First-principles data

1. CeFeIrP2 [I-4m2]: DFT (LDA) average volume per atom 14.7 Å3/atom
2. MoSe3 [Pm-3m]: DFT (r2SCAN) average volume per atom 29.8 Å3/atom
3. ScLuAl2O6 [P4/mmm]: DFT (PBE) enthalpy of formation -3.00 eV/atom
4. cubic HfSrO3 [Pm-3m]: SevenNet-l3i5+D3(BJ) (machine-learned potential) average volume per atom 14.0 Å3/atom